According to LDA, the (001) face of diamond cubic Si (H-passivated thin film, t = 5.4 Å) has an ionization energy of 5.4 eV.
According to HSE06@PBE, an ultrathin sheet of ordered InSe<sub>0.5</sub>S<sub>0.5</sub> (R3m) (number of layers: 1) (remark: doubtful) has an ionization energy of 6.8 eV.
At the PBE level, a slab model of the (0001) surface of MgSnO<sub>3</sub> (ca. 10 Å thick, outermost magnesium exchanged for zinc) shows an ionization energy of 6.9 eV.
According to HSE06, Bi substituting for Se (site 3 of 5) in a sheet of Sn3SSe5 (1 in 15) (remark: doubtful) has an ionization energy of 5.4 eV.